r2SCAN meta-GGA run on BeAl2O4 (space group R-3), (11-20) surface finished: specific surface energy = 1.7 J m⁻²
DFT (PBEsol) run on CsBa16O16 (space group Cmmm, #65) finished: bulk elastic modulus = 20 GPa
HSE06 hybrid DFT run on Ni6Sc2O9 (space group P-31m, #162) finished: largest local moment = 1.68 μB, magnetic polarization J = 0.00 T, energy by which FM order is favored over the best competing order = -52 meV per magnetic atom
r2SCAN meta-GGA run on CaHf2N3 (space group P-3m1) finished: crystallographic density Dx = 9.75 g/cm^3, cohesion energy = 6.72 eV atom⁻¹, Fermi-level density of states = 0.169 per eV per atom
r2SCAN+rVV10 run on Ta2RuOs (space group Fm-3m, #225), (211) surface plane finished: specific surface energy = 2.7 J m⁻²
r2SCAN meta-GGA run on ScAlO3 (space group Pnma) finished: heat of formation = -3.6 eV atom⁻¹
r2SCAN+D4 run on AlRhTe4 (space group P2/m, #10) finished: crystallographic density Dx = 7.01 g/cm^3, energy above the convex hull of competing phases = 78 meV atom⁻¹, Fermi-level density of states = 0.42 per eV per atom
r2SCAN meta-GGA run on ReIr3 (space group P6_3/mmc, #194) finished: crystallographic density Dx = 22.24 g/cm^3, energy above the convex hull of competing phases = 53 meV atom⁻¹, cohesion energy = 7.31 eV atom⁻¹, Fermi-level density of states = 0.85 per eV per atom
r2SCAN+rVV10 run on AgZnBeAlTe4 (space group I-4, #82) finished: atomic volume = 28 Å³ per atom
r2SCAN meta-GGA run on Mg3Hf4NbN8 (space group P-4m2, #115) finished: crystallographic density Dx = 9.32 g/cm^3, energy above the convex hull of competing phases = 21 meV atom⁻¹, cohesion energy = 6.37 eV atom⁻¹, Fermi-level density of states = 0.09 per eV per atom
r2SCAN+rVV10 run on CsKIn2F6 (space group Pc, #7) finished: atomic volume = 19 Å³ per atom
r2SCAN meta-GGA run on K8HfMo6O24 (space group P2_1/c, #14) finished: heat of formation = -2.4 eV atom⁻¹
r2SCAN+rVV10 run on Ga4AsP3 (space group P-43m, #215), (100) surface plane finished: specific surface energy = 1.3 J m⁻²
r2SCAN meta-GGA run on PrAl3C3 (space group P-6m2, #187), (0001) surface plane finished: workfunction = 2.0 eV
r2SCAN+rVV10 run on chalcopyrite-type CuPN2, (102) surface plane finished: workfunction = 5.5 eV
r2SCAN meta-GGA run on CsSc10Te12 (space group P-3, #147) finished: surface energy for the energetically favored orientation and termination = 0.22 J m⁻²
HSE06 with spin-orbit coupling run on Ag2PbAl2Sn3S8 (space group P21) finished: HSE06 band gap including spin-orbit coupling = 2.17 eV, VB-edge spin splitting Δv from HSE06 = 2 meV, CBM spin splitting (HSE06) = 4 meV, HSE06 k-linear spin-splitting coefficient at the CBM = 0.14 eV Å, proportion of Rashba-type spin texture at the CB edge calculated with HSE06 = 0.00 %, ΔE_valley (VBM, HSE06) = 0.000 meV
r2SCAN meta-GGA run on Sr4SnO6 (space group R-3c) finished: heat of formation = -2.7 eV atom⁻¹
r2SCAN meta-GGA run on PdZr8As4Te8 (space group R-3m) finished: atomic volume = 25 Å³ per atom
r2SCAN meta-GGA run on Ni2CuAl (space group I4/mmm), (100) surface, no spin finished: specific surface energy = 2.2 J m⁻²
r2SCAN+rVV10 run on Bi2SF4 (space group R-3m, #166), (10-17) surface plane (remark: about 0.9 eV more on a face of like energy; the crystal distorts in a learned potential) finished: semi-local DFT ionization potential (IP) = 6.02 eV, semi-local DFT electron affinity (EA) = 3.26 eV
r2SCAN meta-GGA run on Ba2InTaO6 (space group Fm-3m) finished: crystallographic density Dx = 7.73 g/cm^3, energy above the convex hull of competing phases = -71 meV atom⁻¹, cohesion energy = 6.13 eV atom⁻¹
r2SCAN meta-GGA run on Mg3BiN (space group Pm-3m), (310) surface finished: specific surface energy = 1.0 J m⁻²
r2SCAN meta-GGA run on Sn5Sb6 (space group R-3m, #166) finished: net magnetization = 0.0 μB per atom